Formula	System	Theory	Remark	Result
oxygen adatom on fluorine-precovered rhodium (111) (11.9 × 10¹⁴ F atoms/cm²)	1.01 nm² cell	rev-vdW-DF2	-	total net Bader charge summed over the adsorbate atoms -0.62 e; ΔWF on adsorption 0.20 eV; highest adsorbate normal-mode frequency (harmonic approximation) 516 cm^-1
CH₄ adsorbed on the bare (110) facet of Cu	coverage 0.93 per nm², intact	r2SCAN+rVV10	-	q_ads (Bader, net) -0.01 e; adsorbate-induced work-function shift, Δφ -0.26 eV
N₂H₄ adsorbed on the Ru(0001) surface precovered with 2.9 × 10^14 PF₃/cm²	1.02 nm² cell	rev-vdW-DF2	-	total net Bader charge summed over the adsorbate atoms 0.28 e; ΔWF on adsorption -0.87 eV; highest adsorbate normal-mode frequency (harmonic approximation) 3388 cm^-1
CCH₂CH₂C on Ir(111) with 3.9 preadsorbed N atoms per nm²	1.03 nm² cell	rev-vdW-DF2	-	total net Bader charge summed over the adsorbate atoms -0.40 e; ΔWF on adsorption -0.80 eV; highest adsorbate normal-mode frequency (harmonic approximation) 2989 cm^-1
Co(CO)₃(NO) adsorbed on a silicon-terminated CoSi₂(111) slab precovered with 5.4 nitrogen atoms per nm²	1.12 nm² cell	rev-vdW-DF2	the surface itself rearranges; the layer rearranges into a higher form than its reference, and a lower one may exist; the layer has a lower arrangement that the search missed; may include a further rebuilding of the surface; the layer is metastable	total net Bader charge summed over the adsorbate atoms -1.70 e; ΔWF on adsorption 0.08 eV; highest adsorbate normal-mode frequency (harmonic approximation) 2066 cm^-1
atomic H adsorbed on Ru/Si-terminated CsCl-type RuSi(110) precovered with 14.4 H per nm²	0.97 nm² cell	rev-vdW-DF2	-	total net Bader charge summed over the adsorbate atoms -0.15 e; ΔWF on adsorption -0.12 eV; highest adsorbate normal-mode frequency (harmonic approximation) 1859 cm^-1